DFT results

* a-In–Ga–Zn–O with cation ratio In:Ga:Zn = 2:1:3, O vacancy (charge +1; the missing O was bonded to 2 In and 2 Zn; nearest metals In at 1.9 Å, Zn at 2.1 Å, In at 2.4 Å, Zn at 2.5 Å and Zn at 3.5 Å): DFT (r2SCAN) (remark: not checked against measurements; a learned potential made the glass; this form is never the stable one in HSE06) standard deviation of the full EPR spectrum due to In, Ga and H hyperfine splittings 311.9 mT, rms EPR linewidth ΔB_rms (whole pattern, In, Ga and H hyperfine structure, top-contributing nucleus left out) 9.5 mT, spin participation number divided by the number of atoms in the cell (N ≈ 160) 0.052
* a-In–Ga–Zn–O with cation ratio In:Ga:Zn = 3:1:2, O atom (bonded to 1 Ga and 3 Zn; 3.65 Å from the defect) at an O vacancy holding one H (charge -1; as H on metal; the missing O was bonded to 2 In and 1 Ga; nearest metals Ga at 1.8 Å, In at 2.2 Å, In at 2.4 Å, Ga at 3.4 Å and Zn at 3.5 Å): LAK on r2SCAN geometries (remark: such values missed their lab check; a learned potential made the glass; it may ionize in a larger cell; metals trap two of the electrons, and in HSE06 such forms are almost never as stable as charge +1) electric quadrupole coupling constant C_Q of the O-17 nucleus 0.77 MHz
* an isolated pair of neutral S and Bi atoms, lowest electronic state found, positive if the Bi end is positive: scalar-relativistic r2SCAN permanent dipole moment (PDM) at R = 1.3 Å -0.39 D, permanent dipole moment (PDM) at R = 1.4 Å -0.46 D, permanent dipole moment (PDM) at R = 1.5 Å -0.31 D, permanent dipole moment (PDM) at R = 1.6 Å -0.01 D, permanent dipole moment (PDM) at R = 1.8 Å 0.84 D, permanent dipole moment (PDM) at R = 2 Å 1.77 D
* one Co adatom on Si(111):H (one H on each surface Si), any adsorbate–surface reaction included: rev-vdW-DF2 (remark: the same calculation in r2SCAN+rVV10 missed its lab check; an atom lies within the surface; it reacts with the surface, and a lower structure may well be missing) −E_ads, relative to the free atom (positive for stable adsorption) 3.57 eV
* a (001) superlattice of perovskite SrTiO3 and BaTiO3, 2 and 2 cation planes in turn, stress-free, space group Cm, pseudocubic axes a ≤ b, single domain at 0 K and fixed strain: DFT (PBEsol) (remark: the same calculation in r2SCAN+rVV10 missed its lab check; functionals disagree over twofold along one direction; the cell is polar, so this may be a frozen ferroelectric's response; its symmetry isn't settled; omits the quantum motion that keeps real SrTiO3 non-polar) orientationally averaged static dielectric constant 106, static permittivity ε⊥ perpendicular to the layers 84.7, εs along a 116, static dielectric constant along b 116, static dielectric constant along c 84.6
* IrAl (Pm-3m), free-standing 0.78 nm thick (111) film, 9 atomic layers, both faces Al-terminated, 300 K, current along [10-1]: DFT (r2SCAN) (remark: not checked against measurements) width-normalized ballistic conductance at ΔEF = -0.2 eV 6.99 G₀/nm, width-normalized ballistic conductance at ΔEF = -0.1 eV 6.69 G₀/nm, width-normalized ballistic conductance at ΔEF = +0.1 eV 5.96 G₀/nm, width-normalized ballistic conductance at ΔEF = +0.2 eV 6.01 G₀/nm
* interstitial H in amorphous In-Ga-Zn oxide (In:Ga:Zn = 1:1:2), 162-atom sample no. 5: DFT (r2SCAN) (remark: a learned potential made the glass; not checked against measurements; the RPA puts such levels lower in energy) level depth EC − ε(+1/-1) with each charge at its own most stable site (charge -1 limited to the hydride form) -1.10 eV
* WCl5(a) → WCl4(a) + Cl(a) on the Si-terminated (112) face of the tetragonal polymorph of WSi2: optB88-vdW//rev-vdW-DF2 (remark: the same calculation in rev-vdW-DF2 missed its lab check; a reactant or product has no intact minimum; further bonds break past the saddle) reaction barrier measured from the adsorbed reactant 0.08 eV, apparent activation barrier, referenced to the gas-phase reactant -2.80 eV
* nickel monoaluminide (NiAl) (Pm-3m), freestanding 1.82-nm-thick (110)-oriented thin film, [1-10] transport, 9 ML slab, 300 K: DFT (r2SCAN) (remark: not checked against measurements) width-normalized ballistic conductance at ΔEF = -0.2 eV 21.4 G₀/nm, width-normalized ballistic conductance at ΔEF = -0.1 eV 21.3 G₀/nm, width-normalized ballistic conductance at ΔEF = +0.1 eV 20.6 G₀/nm, width-normalized ballistic conductance at ΔEF = +0.2 eV 21.1 G₀/nm
* a-In–Ga–Zn–O with cation ratio In:Ga:Zn = 2:1:2, Zn atom (bonded to 4 O; 3.66 Å from the defect) at interstitial H (charge -1; as H on metal; nearest metals Zn at 1.8 Å, In at 1.9 Å, Zn at 2.4 Å, In at 3.3 Å and Zn at 3.4 Å): HSE06 on r2SCAN geometries (remark: such values missed their lab check; a learned potential made the glass; usually not the lowest form at this charge) ⁶⁷Zn quadrupolar coupling constant C_Q -11.3 MHz
* low quartz (silica), O monovacancy complexed with an O monovacancy, charge -1, spin 1/2, about C2 symmetry, nucleus: Si with 2 O at 1.68 Å and 2 Si at 2.53 Å, with the most spin: hybrid DFT (HSE06) Voronoi spin population of the atom 0.335 electrons, PAW-sphere s spin population of the atom 0.066 electrons, p contribution to the site's PAW-sphere spin magnetisation 0.068 electrons, d-orbital spin population in the atom's PAW sphere 0.011 electrons
* elementary step CH3CH(CH3)OH* → CH3CH(CH3)O* + H* on EtCp-covered Ru(0001) (1.9 EtCp nm⁻²), supercell area of 1.59 nm²: harmonic transition-state theory on rev-vdW-DF2 (remark: this method missed its lab check on clean surfaces' barriers; may be too fast, as any rise to the separated fragments isn't counted) decadic logarithm of the forward rate coefficient in s⁻¹ at 200 °C 9.6, decadic logarithm of the forward rate coefficient in s⁻¹ at 300 °C 10.2, decadic logarithm of the forward rate coefficient in s⁻¹ at 400 °C 10.6